Task: estimate the transition-state theory on rev-vdW-DF2//r2SCAN+rVV10 result for butanoic acid adsorbed on a-Al₂O₃ slab with 7.2 surface OH per nm² (10 Pa gas pressure, 1.11 nm² cell) (remark: not checked against measurements; one patch of a glass that a learned potential made; the slab has a lower form).
Answer: log10 of the equilibrium fractional coverage by the intact molecule, ignoring reactions (250 °C) -1.5

Task: estimate the transition-state theory on optB88-vdW//r2SCAN+rVV10 result for (cyclopentadienyl)tris(dimethylamido)hafnium adsorbed on a full inhibitor layer of aniline (bound by aniline + OH* → C6H6N* + H2O; 4.2 per nm²) on a-HfO₂ slab with 6.7 surface OH per nm² (10 Pa gas pressure, 1.19 nm² cell) (remark: not checked against measurements; one patch of a glass that a learned potential made; with estimated vibrations).
Answer: log10 of the equilibrium fractional coverage by the intact molecule, ignoring reactions (250 °C) -6.9

Q: What does transition-state theory on rev-vdW-DF2//r2SCAN+rVV10 give for (tert-butyl)phosphine adsorbed on NH₂/NH-terminated amorphous Si₃N₄ (4.3 NH₂/nm², 4.3 NH/nm²) (10 Pa gas pressure, 1.16 nm² cell) (remark: not checked against measurements; one patch of a glass that a learned potential made; the slab has a lower form)?
A: The log10 of the equilibrium fractional coverage by the intact molecule, ignoring reactions (250 °C) is -8.4.

Q: What does transition-state theory on optB88-vdW//r2SCAN+rVV10 give for tetrakis(dimethylamido)hafnium adsorbed on a full inhibitor layer of pyridine (bound by pyridine → C5H4N* + ½ H2; 4.7 per nm²), less one molecule per cell, on clean (110) surface of tungsten (10 Pa gas pressure, 1.48 nm² cell) (remark: not checked against measurements; with estimated vibrations)?
A: The log10 of the equilibrium fractional coverage by the intact molecule, ignoring reactions (250 °C) is -6.1.

Task: estimate the transition-state theory on rev-vdW-DF2//r2SCAN+rVV10 result for tetrakis(dimethylamido)hafnium adsorbed on a full inhibitor layer of aniline (bound by aniline → C6H6N* + ½ H2; 1.9 per nm²), less one molecule per cell, on bare Ru(0001) (1.57 nm² cell, gas at 10 Pa) (remark: not checked against measurements; with estimated vibrations).
Answer: log10 of the equilibrium fractional coverage by the intact molecule, ignoring reactions (250 °C) 0.0

Task: estimate the transition-state theory on rev-vdW-DF2//r2SCAN+rVV10 result for bis(ethylcyclopentadienyl)ruthenium adsorbed on a full inhibitor layer of butylphosphonic acid (bound by BuPO3H2 + OH* → PC4H10O3* + H2O; 0.7 per nm²) on model SiOCH: methylated a-SiO₂, 2.8 Si-CH₃ nm⁻², 1.4 OH nm⁻² (10 Pa gas pressure, 1.45 nm² cell) (remark: not checked against measurements; one patch of a glass that a learned potential made; the slab may have a lower form; with estimated vibrations).
Answer: log10 of the equilibrium fractional coverage by the intact molecule, ignoring reactions (250 °C) -7.2

Q: What does transition-state theory on r2SCAN+rVV10 give for (cyclopentadienyl)tris(dimethylamido)hafnium adsorbed on a full inhibitor layer of HCOOH (bound by HCOOH → CHO2* + ½ H2; 6.7 per nm²) on bare Cu(111) (1.48 nm² cell, gas at 10 Pa) (remark: not checked against measurements; with estimated vibrations)?
A: The log10 of the equilibrium fractional coverage by the intact molecule, ignoring reactions (250 °C) is -7.0.

Task: estimate the transition-state theory on r2SCAN+rVV10 result for 1-hexene adsorbed on TiN(100) (clean surface) (10 Pa gas pressure, 1.16 nm² cell) (remark: not checked against measurements; crowded by its periodic images).
Answer: log10 of the equilibrium fractional coverage by the intact molecule, ignoring reactions (250 °C) -5.6

Q: What does transition-state theory on r2SCAN+rVV10 give for Mo(CO)6 adsorbed on a full inhibitor layer of C6H6 (bound by C6H6 → C6H5* + ½ H2; 2.6 per nm²) on clean (110) surface of molybdenum (10 Pa gas pressure, 1.54 nm² cell) (remark: not checked against measurements; it binds more strongly between the inhibitors; with estimated vibrations)?
A: The log10 of the equilibrium fractional coverage by the intact molecule, ignoring reactions (250 °C) is -7.9.

Q: What does transition-state theory on rev-vdW-DF2//r2SCAN+rVV10 give for MoO2Cl2 adsorbed on a full inhibitor layer of butanethiol (bound by BuSH + OH* → C4H9S* + H2O; 4.1 per nm²), less one molecule per cell, on amorphous MoO3 with 4.1 OH per nm² (a model of molybdenum's native oxide) (1.46 nm² cell, gas at 10 Pa) (remark: not checked against measurements; one patch of a glass that a learned potential made; with estimated vibrations)?
A: The log10 of the equilibrium fractional coverage by the intact molecule, ignoring reactions (400 °C) is -7.4.

Q: What does transition-state theory on r2SCAN+rVV10 give for H2O adsorbed on a full inhibitor layer of aniline (bound by aniline + OH* → C6H6N* + H2O; 2.3 per nm²) on hydroxylated m-ZrO₂(-111) surface (4.5 bridging OH/nm²) (10 Pa gas pressure, 1.33 nm² cell) (remark: this method missed its lab check on layers' densities and losses)?
A: The log10 of the equilibrium fractional coverage by the intact molecule, ignoring reactions (250 °C) is -3.0.

Task: estimate the transition-state theory on HSE06-D3(BJ)//r2SCAN+rVV10 result for PCl3 adsorbed on H/Ge(100)-(2×1) at one H per dimer atom (10 Pa gas pressure, 1.28 nm² cell) (remark: not checked against measurements).
Answer: log10 of the equilibrium fractional coverage by the intact molecule, ignoring reactions (250 °C) -8.4